Calculated properties

| crystal | symmetry | system | theory | remark | result | measured |
|---|---|---|---|---|---|---|
| NbVS$_{3}$ | P2$_{1}$/m, no. 11 | - | r2SCAN+rVV10 | - | density 4.56 g/cm³; energy above competing phases 108 meV/atom; cohesive energy 5.45 eV/atom; states at Fermi level 0.29 per eV per atom | - |
| CuSiO3 | Pbcn | - | r2SCAN+U | the magnetic order is undecided | largest atomic moment 0.76 μB; magnetisation 0.00 T; lead of parallel spins over the best other order -1 meV per magnetic atom | - |
| VFe$_{2}$Ni$_{9}$ | P$\bar{3}$m1, no. 164 | - | DFT (r2SCAN) | - | volume 10.9 Å³ per atom | - |
| CuIn$_{2}$Si$_{2}$N$_{5}$ | Aea2, no. 41 | - | DFT (r2SCAN) | - | volume 12.3 Å³ per atom | - |
| LiV$_{2}$O$_{3}$ | C2/m, no. 12 | - | r2SCAN+U | - | volume 9.1 Å³ per atom | - |
| Cu$_{3}$WSe$_{5}$ | P$\bar{3}$, no. 147 | - | r2SCAN+rVV10 | - | formation energy -0.31 eV per atom | - |
| InZr$_{2}$TiN$_{5}$ | Cmc2$_{1}$, no. 36 | - | DFT (r2SCAN) | - | formation energy -1.28 eV per atom | - |
| KSbO3-type Bi$_{3}$Os$_{3}$O$_{11}$ | - | - | DFT (PBEsol) | - | density 11.27 g/cm³; energy above competing phases -13 meV/atom; states at Fermi level 0.44 per eV per atom | - |
| Mo3Mn | Pm-3n | - | DFT (r2SCAN) | - | bulk modulus 223 GPa | - |
| TiMoN2 | P63/mmc | - | DFT (r2SCAN) | - | density 7.33 g/cm³; energy above competing phases 202 meV/atom; cohesive energy 6.01 eV/atom; states at Fermi level 0.69 per eV per atom | - |
| Cs$_{2}$KCr$_{3}$H$_{12}$ | Pmna, no. 53 | - | r2SCANh | the magnetic order is undecided | magnetic moment 0.17 μB per atom | - |
| BeAlMoO$_{4}$ | Pnma, no. 62 | - | r2SCAN+U | - | calculated band gap 4.05 eV | - |
| SrRu2O6 | P-31m | (10-11) surface | DFT (r2SCAN) | - | surface energy 0.87 J/m² | - |
| MnOs$_{2}$O$_{6}$ | C2/m, no. 12 | - | DFT (r2SCAN) | - | density 9.85 g/cm³; cohesive energy 5.42 eV/atom; states at Fermi level 0.22 per eV per atom | - |
| alpha-PbO2-type GeO$_{2}$ | - | - | DFT (r2SCAN) | - | density 6.35 g/cm³; energy above competing phases 36 meV/atom; cohesive energy 4.97 eV/atom | GeO2 (amorphous): density = 3600 kg/m³; GeO2 (tetragonal, P42/mnm): cohesive energy = 4.9919 eV per atom (0 K) |
| CaSnGe$_{2}$Se$_{4}$ | P4/mmm, no. 123 | start: HSE06 | G0W0@HSE06 with spin-orbit coupling | - | margin of the class by G0W0 0.13 eV; inversion energy by G0W0 (negative if inverted) -1.09 eV; lasting inversion energy by G0W0 -0.13 eV | - |